Within r²SCAN+SOC + Boltzmann transport with a constant mean free path, La5Ni6In11 (space group Cmmm, no. 65) (r2SCAN structure, axes c < a < b) (remark: not checked against measurements) is found to have a transverse ordinary magnetoresistance Δρ/ρ0 (three-axis mean, B × mean free path = 100 T·nm) of 2.8 %, a transverse ordinary magnetoresistance Δρ/ρ0 (three-axis mean, B × mean free path = 1000 T·nm) of 73 %, a longitudinal orbital MR ratio [ρ(B) − ρ(0)]/ρ(0) at Bℓ = 100 T nm, three-axis mean of 1.3 % and a longitudinal orbital MR ratio [ρ(B) − ρ(0)]/ρ(0) at Bℓ = 1000 T nm, three-axis mean of 26 %.
Within r²SCAN+rVV10, the reaction C5H13O3Si* + H2O → C5H14O3Si + OH* at a full inhibitor layer of trimethoxy(propyl)silane (bound by Si(nPr)(OMe)3 + H* → SiC5H13O2* + CH4O; 2.5 per nm²) on amorphous HfO2 surface bearing 6.7 OH groups per nm² (1.19 nm² cell) (remark: one patch of a glass that a learned potential made) is found to have a newly formed O-Hf bond length in the product of 2.04 Å.
the gas-phase dissociation Se(vinyl)2 → Se(vinyl) + C2H3 was studied in CCSD(T)//ωB97X-D3(BJ) (remark: not checked against measurements), where its bond cleavage energy at 0 K equals 3.03 eV.
Within ωB97M-V//r²SCAN+rVV10 with a CCSD(T) cluster correction, the etch step (*Si)3SiH + HBr(g) → (*Si)3SiBr + H2(g) (HBr replacing H) on Si(111), with one H on each top Si atom (1.15 nm² cell) (remark: r2SCAN+rVV10 missed its lab check on barriers) is found to have a ΔE‡ relative to the adsorbed state of 1.48 eV, an energy of the TS referenced to the separated reactants of 1.35 eV, a reverse barrier from the adsorbed products of 2.32 eV and an overall activation energy with desorption included, taken as the largest climb from any state to a later one of 1.48 eV.
[Bi(NH3)2(OH)(H2O)3]²⁺ in aqueous solution (roughly octahedral, singlet) was studied in ωB97M-V/SMD//B3LYP-D4 with no outer waters, where its IAO partial charge of Bi equals 1.72 e, its average net charge per ammonia ligand from IAO population analysis equals 0.28 e, its average intrinsic atomic orbital (IAO) charge per coordinated water molecule equals 0.09 e, its partial charge on the hydroxide ligand from intrinsic atomic orbital analysis equals -0.57 e and its IAO partial charge of the most positively charged hydrogen atom equals 0.428 e.
The band of the Si-O stretch of OH bonded to Si (mixed with the bend of OH bonded to Si; motion of the slab's own bonds; 3 modes per cell) at the reacting site before the step Hf-O-H* + HfCl4 → Hf-O-HfCl3* + HCl (earlier: HfCl4 binds at O-H and loses Cl as HCl, then H2O replaces the grafted group's Cl with OH, releasing HCl (three times)) on α-cristobalite SiO2(101) surface with 4.9 single silanol groups per nm² (1.6 nm² cell) was studied in r²SCAN+rVV10 (remark: such values missed their lab check in r2SCAN+rVV10), where its lowest harmonic frequency in the band equals 911 cm-1 and its harmonic frequency ω of the band's highest-frequency mode equals 962 cm-1.
An O atom (bonded to 2 In and 2 Zn; 3.78 Å from the defect) at interstitial H (charge +1; as a hydroxyl; nearest metals Ga at 2.3 Å, In at 2.8 Å, In at 2.9 Å, In at 3.2 Å and In at 3.3 Å) in InGaZnO4 (amorphous, low density, 5.53 g/cm³) was studied in HSE06 on r²SCAN geometries (remark: such values missed their lab check; a learned potential made the glass), where its ¹⁷O NMR quadrupolar coupling parameter C_Q equals 3.56 MHz.
Within HSE06, N on O's site with added H near the interface of amorphous SiO2 on amorphous InGaZnO4 (model 2) (1.8 Å into the amorphous SiO2 from interface 1) (remark: one site in one model; the passivant doesn't stay bonded at the defect) is found to have a total spin magnetisation in charge state +1 of 1 Bohr magnetons and a highest Hirshfeld atomic spin density, on N, q = +1 of 0.76 Bohr magnetons.
Within rev-vdW-DF2, BH2 adsorbed on F-precovered Ru(0001) with 11.8 F atoms per nm² (1.02 nm² cell) is found to have a net Bader charge of the adsorbate of 0.10 e, a work function shift upon adsorption of 0.17 eV and an upper end of the adsorbate's harmonic vibrational spectrum of 2580 cm-1.
A full inhibitor layer of N,N-dimethylaniline (bound by PhNMe2 → PhNMe2*) on amorphous Al2O3 surface bearing 7.2 OH groups per nm² (1.11 nm² cell, 0.9 molecules per nm²) was studied in transition-state theory on HSE06-D3(BJ)//r²SCAN+rVV10 (remark: r2SCAN+rVV10 missed its lab check on layers' densities and losses; another form might fill its gaps; one patch of a glass that a learned potential made; the slab has a lower form; this layer may not form), where its lg(k_des/s⁻¹), molecular desorption, T = 150 °C equals 4.0, its lg(k_des/s⁻¹), molecular desorption, T = 250 °C equals 6.9, its lg(k_des/s⁻¹), molecular desorption, T = 350 °C equals 8.9 and its lg(k_des/s⁻¹), molecular desorption, T = 450 °C equals 10.3.
Within DD-r²SCAN, sulfur substituting for nitrogen in beta-Si3N4 (on the N site with 3 Si neighbours at a mean 1.74 Å, net spin 0 μB at charge -1 and 1 μB at charge -2, in a metastable form at charge -1) (remark: it has rearranged away from the named sites; one charge is never the lowest (negative U); such values missed their lab check) is found to have a Franck–Condon energy EFC in final charge state -1, from the ground-state geometry of initial charge state -2 of 1.21 eV, a HR factor, q = -1, starting at the q = -2 geometry of 38, an effective phonon frequency ħΩ for charge state -1 in the -1/-2 configuration coordinate diagram of 28 meV, a Franck–Condon energy EFC in final charge state -2, from the ground-state geometry of initial charge state -1 of 1.35 eV, a HR factor, q = -2, starting at the q = -1 geometry of 40 and an effective phonon frequency ħΩ for charge state -2 in the -1/-2 configuration coordinate diagram of 30 meV.
Within B3LYP-D4/C-PCM, the wet-etch step in which aqueous F⁻ breaks the Si-N bond of the SiCN cluster model Si(OH)3-N(CH3)2 (3 further explicit waters, etchant at 1 mol/L, associative path) (remark: this method missed its lab check; ωB97M-V's Si-N barriers are far below those from measured etch rates) is found to have a G(top) − G(bottom) at 25 °C for the two points that set the ωB97M-V barrier of 51.6 kJ/mol.
a single Mo adatom on the Ta(110) surface alloy with 25 at.% W in the outermost layer was studied in PBEsol (remark: not checked against measurements; the added element's arrangement is assumed), where its surface migration energy by the hopping mechanism, easiest direction equals 1.197 eV.
C trapped at a vacancy of Ti in TiSi (space group Pnma) was studied in RPBE on rescaled r²SCAN geometries (remark: not checked against measurements), where its common logarithm of the vacancy content per matrix atom that puts half of the C in C–vacancy complexes at 100 °C equals -6.0, its common logarithm of the vacancy content per matrix atom that puts half of the C in C–vacancy complexes at 400 °C equals -3.3 and its common logarithm of the vacancy content per matrix atom that puts half of the C in C–vacancy complexes at 800 °C equals -2.1.
Within rev-vdW-DF2, an adsorbed copper cluster of 2 atoms on clean α-MoO3(010) (lowest form found, unreacted with the surface) (remark: the same calculation in r2SCAN+rVV10 missed its lab check; may include a change of the surface itself) is found to have an energy per atom to break the cluster up completely into isolated adatoms on the surface of 0.07 eV, an energy to remove one atom from the cluster as an isolated adatom of 0.14 eV, an excess energy per atom relative to the bulk metal of 0.81 eV and an Eb/n relative to isolated gas-phase atoms (positive = bound) of 2.78 eV.
Within HSE06, oxygen-vacancy–fluorine complex near the interface of an amorphous Al2O3 film on amorphous InGaZnO4 (2.4 Å into the amorphous InGaZnO4 from interface 1) (remark: one site in one model; a nearby site is lower; a lower state of another sort isn't counted; a lower structure may be missing; not checked against measurements) is found to have an Eb (positive if bound) vs. interstitial F 6.3 Å into amorphous InGaZnO4, EF at the valence band maximum of amorphous InGaZnO4 of -0.63 eV and an EB, positive when bound, relative to interstitial F 6.3 Å deep in amorphous InGaZnO4, EF at the centre of the amorphous InGaZnO4 gap of 1.99 eV.